{"formula": "Fe2RuOsSr2Si4", "sg": "C222", "xc": "r2SCAN+rVV10", "remark": "not the ground state", "average DOS within approximately ±0.2 eV of the Fermi level [states/eV per atom]": 0.399, "spin polarization near EF [%]": -25.24, "maximum site-projected spin moment [μB]": 2.345}